DFT results

According to DFT (r2SCAN), the Na_{Ca} defect in CaLa2Se4 (P2/m, No. 10) (1 in 4) has a lattice constant a of 7.183 Å, a lattice constant b of 4.396 Å, a lattice constant c of 7.542 Å, a mean distance from the doped site to its 6 nearest neighbours of 3.116 Å and a change in volume per atom of 0.344 %.
At the vdW-DF level, the neutral V_{Nb} defect (site 4 of 6) in TaNb6C3N4 (Cm, No. 8) (42-atom cell, from the pure elements) (remark: doubtful: it includes the strain energy of another functional's geometry) shows a formation energy of 3.7 eV.
According to MS0, BaMgGaSn2 (I-4m2, No. 119) (remark: doubtful: it includes the strain energy of another functional's geometry) has a formation energy of -0.5 eV/atom.
At the optPBE-vdW level, a neutral Al vacancy in GaAlBN3 (Cc) (36-atom cell, from the pure elements) (remark: doubtful: it includes the strain energy of another functional's geometry) shows a formation energy of 8.1 eV.
According to DFT (r2SCAN), a (010)-oriented surface of TlHfS2F (P2_1/m, No. 11) (12.7 Å film) has an electron affinity of 4.2 eV.
At the DFT (PBEsol) level, Ba2AgPd3Zn4 (C222, No. 21) shows a density of states within about 0.4 eV of the Fermi level of 0.444 states/eV per atom, a shear modulus (Hill average) of 12.53 GPa, a Young's modulus (Hill average) of 35.26 GPa, a highest zone-centre vibration of the computed cell of 193.1 cm⁻¹, a Poisson's ratio (Hill average) of 0.407 and a longitudinal speed of sound in a polycrystal of 3.216 km/s.
According to hybrid DFT (HSE06), Cd2OS (Cmc2_1, No. 36) has a calculated widest gap near the Fermi level of 1.072 eV and a calculated gap between filled and empty levels of 1.072 eV.
According to HSE03, a (10-10)-oriented surface of IrRhPd (P-3m1, No. 164) (7.0 Å film) has a calculated band gap of 0.0 eV.
At the r²SCAN+rVV10 level, Pb2CdTe3 (P-3m1) shows a volume of 32 Å³/atom.
According to AM05, TaCo6Al (P4/mmm, No. 123) has a density of states within about 0.4 eV of the Fermi level of 1.258 states/eV per atom, a spin polarisation near the Fermi level of -52.84 % and a largest spin moment on one atom of 1.436 μB.
According to DFT (r2SCAN), a (010)-oriented surface of TiMoAl2 (Imm2, No. 44) (10.5 Å film) has a mean distance to the nearest neighbour of 2.668 Å, a distance between the film's outermost nuclei of 8.611 Å and a shortest distance between two atoms of 2.583 Å.
According to DFT (r2SCAN), Li substituting for Mg in MgGa2HfO6 (R3) (1 in 4) has a net spin moment of the cell of 1 μB and a largest spin moment on one atom of 0.136 μB.